First-principles data

When NiNbGe in F-43m is calculated with TPSS, the formation energy is -0.28 eV/atom.

We ran HSE06 hybrid DFT on Ti6Nb4CoPd in I4/mmm and found that its formation energy is -0.03 eV/atom.

When Ag2Bi2O2SSe in P4mm is calculated with SevenNet-0+D3(BJ) (machine-learned potential), the formation energy is -0.74 eV/atom.

We ran r2SCAN meta-GGA on ordered Cs<sub>0.25</sub>Rb<sub>0.75</sub>Sr<sub>0.5</sub>Ca<sub>0.5</sub>As in Fmm2 and found that its formation energy is -1.01 eV/atom.

When BiAsTe<sub>3</sub> in Cm is calculated with r2SCAN+D3(BJ), the formation energy is -0.09 eV/atom.

When Ru<sub>5</sub>Ta in P-62m is calculated with LAK, the formation energy is -0.11 eV/atom.

We ran SOGGA11 on HfIrCu4 in F-43m and found that its formation energy is -0.22 eV/atom.

We ran DFT (PBEsol) on Ta2Nb4MoW5 in I4/mmm and found that its formation energy is -0.08 eV/atom.